At the r²SCAN+rVV10 level, I4/mcm ditantalum silicide (101)/Cmcm silver copper sulfide (010) shows a minimum distance across the interface d_min of 2.34 Å and an interfacial dipole shift of -1.37 eV.
At the r²SCAN level, Mn₃FeGe₂ (Amm2) shows an incompressibility of 97 GPa.
According to r²SCAN+rVV10 with HSE06 band edges, a F4̄3m YNiBi(110)/I4̄2d copper indium diselenide (110) junction has a valence band offset of the film with respect to the substrate of 0.685 eV and a conduction band offset of the film with respect to the substrate of 0.162 eV.
At the r²SCAN level, Pt3Al (P4/mbm) shows an incompressibility of 242 GPa.
According to r²SCAN, Hf₄C₃N (R3̄m) has a V/N of 12 Å³ per atom.
According to r²SCAN+rVV10, the orthorhombic perovskite-type lanthanum scandate (100)/copper(111) interface (remark: this method failed a lab check: a work of adhesion's change between two substrates) has a work of separation of 1.19 J/m², a Wad (capped at 2γ_metal) of 1.19 J/m² and a Young contact angle θY of 111 degrees.
At the r²SCAN level, PtGe2 on CdZnTe2(110) shows an interfacial energy per unit area (γ_int) of 0.809 J/m².
According to r²SCAN+rVV10 with HSE06 band edges, a Pnma germanium selenide (001)/F4̄3m gallium phosphide (110) junction has a valence band offset of the film with respect to the substrate of 0.286 eV and a conduction band offset of the film with respect to the substrate of -0.595 eV.
At the r²SCAN level, Y₂Ga₇ (C2/m) shows a mass density of 6.04 g/cm³, a decomposition energy ΔEd (compound minus competing phases) of 99 meV atom⁻¹, a cohesion energy of 3.55 eV/atom and a DOS at the Fermi level of 0.47 per eV per atom.
According to r²SCAN+rVV10, Fm3̄m rhodium(100)/P2₁/c hafnium oxide (101̄) has a minimum distance across the interface d_min of 2.02 Å and an interfacial dipole shift of 0.724 eV.
At the r²SCAN+rVV10 level, I4̄2d CuBSe₂(103)/P4₂/nmc zirconia(100), lattice match 2 shows a work of separation of 0.697 J/m², a minimum distance across the interface d_min of 1.83 Å and an interfacial dipole shift of 1.25 eV.
According to r²SCAN+rVV10, Im3̄m lithium(100)/Pm3̄m LaPd₃(100), lattice match 2 has a work of separation of 2.71 J/m², a minimum distance across the interface d_min of 2.44 Å and a work function of the film minus that of the substrate of -1.78 eV.
According to r²SCAN, the (311̄) surface of Zn₂Sn₂Sb₃N (C2) has a γ_surf of 0.4 J/m².
At the r²SCAN+rVV10 with HSE06 band edges level, a C2/c Bi₂Se₃O₁₀(100)/F4̄3m zinc sulfide (110) junction shows a valence band offset of the film with respect to the substrate of -2.02 eV and a conduction band offset of the film with respect to the substrate of -0.728 eV.
According to r²SCAN+rVV10, P63/mmc Zr3Al3C5(0001) on Pnma CaSnO3(010) (remark: this method failed a lab check: work of separation) has a work of separation of 3.39 J/m².
According to r²SCAN+rVV10, P63/mmc Nd(0001) on P63/mmc Pr(0001) has a work of separation of 1.98 J/m², a minimum distance across the interface d_min of 3.60 Å and a work function of the film minus that of the substrate of -0.0148 eV.
At the r²SCAN+rVV10 level, a bilayer of CaThBr₆ (remark: this method failed a lab check: normal stiffness) shows a normal stiffness of 49.9 GPa/nm.
According to r²SCAN+rVV10, P3121 AlPO4(0001) on P42/mnm SnO2(101) has a work of separation of 1.92 J/m², a minimum distance across the interface d_min of 1.77 Å and an interfacial dipole shift of 1.56 eV.
At the r²SCAN+rVV10 level, F-43m CdTe(110) on Pnma Sb2S3(100) shows a work of separation of 0.187 J/m², a minimum distance across the interface d_min of 2.80 Å and an interfacial dipole shift of 0.191 eV.
According to r²SCAN+rVV10, P4₂/mnm nickel fluoride (100)/Pbcn aluminum tantalate (010) has a work of separation of 1.09 J/m², a minimum distance across the interface d_min of 1.82 Å and an interfacial dipole shift of 0.959 eV.
At the r²SCAN+rVV10 level, Imma silicon triboride (110)/Fd3̄m germanium(110) shows a work of separation of 2.39 J/m², a minimum distance across the interface d_min of 2.06 Å and an interfacial dipole shift of -0.596 eV.
According to r²SCAN+rVV10, Fm-3m CaS(100) on P63mc BeO(11-20) has a work of separation of 0.393 J/m², a minimum distance across the interface d_min of 2.36 Å and an interfacial dipole shift of -0.109 eV.
At the HSE06 with r²SCAN's spin-orbit shift level, monolayer WTeSe stacked on monolayer platinum disulfide shows a calculated band gap of the bottom layer of 2.62 eV and a calculated band gap of the top layer of 1.49 eV.
At the r²SCAN+rVV10 with HSE06 band edges level, Fm3̄m gold(110)/R3̄m KSmS₂(101̄4) (remark: this method failed a lab check: a barrier's change between two metals on one substrate; 4f levels left out) shows a Schottky barrier Φn of 0.990 eV and a Schottky barrier Φp of 2.10 eV.
At the HSE06 + SOC level, a gallium antimonide/In₀.₇₅Ga₀.₂₅As₀.₂₅Sb₀.₇₅ heterostructure (substrate: GaSb(001)) shows a conduction band offset of the second layer with respect to the first layer of -0.431 eV, a valence band offset of the first layer with respect to the second layer of -0.0483 eV, a calculated band gap of the first layer of 0.589 eV and a calculated band gap of the second layer of 0.109 eV.
At the r²SCAN+rVV10 level, P6₃/mmc ruthenium(101̄0)/Pm3̄m strontium zirconate (100) (remark: this method failed a lab check: work of separation) shows a work of separation of 2.19 J/m².
According to r²SCAN with HSE06 band edges, the amorphous silica/Ni₃Nb interface (remark: a learned potential made the glass; doubtful) has a Schottky barrier Φp of 5.02 eV.
At the r²SCAN+rVV10 level, R3̄m PtCoO₂(011̄2)/F4̄3m silicon carbide (110) shows a minimum distance across the interface d_min of 1.72 Å and an interfacial dipole shift of -0.0574 eV.
At the r²SCAN+rVV10 level, P3̄m1 hafnium ditelluride (0001)/P6₃/mmc Zr₃Al₃C₅(0001) shows a work of separation of 1.22 J/m², a minimum distance across the interface d_min of 2.77 Å and a work function of the film minus that of the substrate of 1.98 eV.
According to r²SCAN+rVV10, Fd3̄m zinc gallate (110)/P4mm barium titanate (110), lattice match 2 has a work of separation of 2.61 J/m², a minimum distance across the interface d_min of 1.91 Å and an interfacial dipole shift of 1.48 eV.
According to r²SCAN+rVV10, Fm3̄m actinium dihydride (110)/C2/m barium bismuthate (101̄) has a minimum distance across the interface d_min of 2.40 Å and an interfacial dipole shift of -2.44 eV.
At the r²SCAN level, ZnCN₂ (I4̄2d) shows a ΔHf of -0.1 eV/atom.